[DFT-r2SCAN] RhAu2Bi4 (C2/m): unit-cell parameter a = 10.60 angstrom, lattice constant b = 8.810 angstrom, c = 9.118 angstrom
[DFT-r2SCAN] SrCaHgP2 (Cmc21): unit-cell parameter a = 4.261 angstrom, lattice constant b = 16.84 angstrom, c = 6.930 angstrom
[DFT-PBEsol] indium sulfide (P21/m, No. 11): unit-cell parameter a = 6.378 angstrom, lattice constant b = 3.892 angstrom, c = 9.434 angstrom, ρ = 4.766 g/cm³, mean distance to the closest neighbouring atom = 2.533 angstrom, β (conventional cell) = 104.2 degrees [expt.: In2S3 (I41/amd): density 4.63 g/cm³]
[DFT-r2SCAN] C15 TiCo2 (Fd-3m), Nb substituting for Ti, 1 in 8: unit-cell parameter a = 6.590 angstrom, mean dopant–neighbour distance over the 16 closest atoms = 2.772 angstrom, per-atom volume change ΔV/V_0 = 0.531 %
[DFT-PBEsol] Heusler NbCo2Al, Cd on the Co site (CdCo), x_Cd = 12.5%: unit-cell parameter a = 5.985 angstrom, mean dopant–neighbour distance over the 8 closest atoms = 2.674 angstrom, per-atom volume change ΔV/V_0 = 4.909 %
[DFT-r2SCAN] Th2N2Se (P-3m1, No. 164), Te on the Se site (TeSe), 1/6 substitution: unit-cell parameter a = 4.049 angstrom, c = 7.268 angstrom, mean dopant–neighbour distance over the 12 closest atoms = 3.430 angstrom, per-atom volume change ΔV/V_0 = 1.454 %
[DFT-PBEsol] Mn3Si (Fm-3m) (remark: doubtful): unit-cell parameter a = 5.564 angstrom [expt.: a = 5.722 Å (DO3)]
[DFT-r2SCAN] Ti4W4C5 (R3m), B substituting for C (site 2 of 3), 1 in 10: unit-cell parameter a = 6.047 angstrom, c = 14.77 angstrom, mean dopant–neighbour distance over the 6 closest atoms = 2.168 angstrom, per-atom volume change ΔV/V_0 = 0.792 %
[DFT-r2SCAN] HgZn5Te6 (R3, No. 146), Ag on the Zn site (AgZn) (site 1 of 3), 1/10 substitution: unit-cell parameter a = 7.556 angstrom, c = 21.70 angstrom, mean dopant–neighbour distance over the 4 closest atoms = 2.756 angstrom, per-atom volume change ΔV/V_0 = 0.560 %
[DFT-r2SCAN] ordered Mg0.25Cd0.75Te (I-42m, No. 121): unit-cell parameter a = 6.559 angstrom, c = 12.98 angstrom
[DFT-r2SCAN] AgAu2InSb2 (P-4m2, No. 115), Li on the Ag site (LiAg), 1/4 substitution: unit-cell parameter a = 4.635 angstrom, c = 6.605 angstrom, mean dopant–neighbour distance over the 4 closest atoms = 2.777 angstrom, per-atom volume change ΔV/V_0 = -0.756 %
[DFT-r2SCAN] MgAg2In (Fm-3m, No. 225): unit-cell parameter a = 6.689 angstrom, ρ = 7.875 g/cm³, mean distance to the closest neighbouring atom = 2.896 angstrom, separation of the closest pair of atoms = 2.896 angstrom
[DFT-r2SCAN] Nb2AlC MAX phase (P63/mmc), Pd substituting for Al, 1 in 8: unit-cell parameter a = 3.112 angstrom, c = 13.95 angstrom, mean dopant–neighbour distance over the 12 closest atoms = 3.001 angstrom, per-atom volume change ΔV/V_0 = 0.426 %
[DFT-r2SCAN] Mg2Cd2Se3Te (Cm): unit-cell parameter a = 14.46 angstrom, lattice constant b = 4.364 angstrom, c = 7.511 angstrom
[DFT-HSE06] thortveitite-type scandium pyrogermanate (C2/m, No. 12), Nb on the Ge site (NbGe), 1/6 substitution: unit-cell parameter a = 6.513 angstrom, lattice constant b = 8.793 angstrom, c = 4.987 angstrom, mean dopant–neighbour distance over the 4 closest atoms = 1.914 angstrom, per-atom volume change ΔV/V_0 = 1.885 %
[DFT-PBEsol] MnFePdNi (P3m1), Pt substituting for Ni, 25% Pt (remark: doubtful): unit-cell parameter a = 2.579 angstrom, c = 8.250 angstrom, mean dopant–neighbour distance over the 12 closest atoms = 2.600 angstrom, per-atom volume change ΔV/V_0 = 2.711 %
[DFT-PBEsol] La2Co2GeSi (P4mm, No. 99), As on the Ge site (AsGe), 1/4 substitution: unit-cell parameter a = 4.061 angstrom, c = 7.068 angstrom, mean dopant–neighbour distance over the 4 closest atoms = 2.376 angstrom, per-atom volume change ΔV/V_0 = -0.109 %
[DFT-r2SCAN] CdZn7S7Se (P3m1), Br substituting for Se, 1 in 4: unit-cell parameter a = 3.840 angstrom, c = 25.80 angstrom, mean dopant–neighbour distance over the 4 closest atoms = 2.721 angstrom, per-atom volume change ΔV/V_0 = 0.068 %
[DFT-r2SCAN] InVSe2 (P-6m2, No. 187), Zn on the In site (Zn_{In}), 1/9 substitution: unit-cell parameter a = 3.327 angstrom, c = 8.950 angstrom, mean dopant–neighbour distance over the 8 closest atoms = 3.133 angstrom, per-atom volume change ΔV/V_0 = -1.413 %
[DFT-r2SCAN] G-phase MnAl12, Sn on the Al site (SnAl), 1/24 substitution: unit-cell parameter a = 7.474 angstrom, mean dopant–neighbour distance over the 11 closest atoms = 2.861 angstrom, per-atom volume change ΔV/V_0 = 2.230 %
[DFT-r2SCAN] ordered Mg3In0.75Ga0.25 (P4/mmm, No. 123), Al on the Mg site (AlMg) (site 4 of 5), 1/48 substitution: unit-cell parameter a = 4.396 angstrom, c = 17.88 angstrom, mean dopant–neighbour distance over the 12 closest atoms = 3.108 angstrom, per-atom volume change ΔV/V_0 = -0.419 %
[DFT-PBEsol] Hf2Ni4ZnAl (P-3m1, No. 164): unit-cell parameter a = 4.042 angstrom, c = 7.883 angstrom
[DFT-r2SCAN] molybdenum mononitride (P3m1, No. 156), S on the N site (SN), 1/18 substitution: unit-cell parameter a = 2.888 angstrom, c = 2.861 angstrom, mean dopant–neighbour distance over the 6 closest atoms = 2.323 angstrom, per-atom volume change ΔV/V_0 = 2.574 %
[DFT-r2SCAN] kesterite-type copper zinc germanium sulfide, Sn on the Zn site (SnZn), 1/5 substitution: unit-cell parameter a = 5.332 angstrom, c = 10.73 angstrom, mean dopant–neighbour distance over the 4 closest atoms = 2.714 angstrom, per-atom volume change ΔV/V_0 = 2.861 %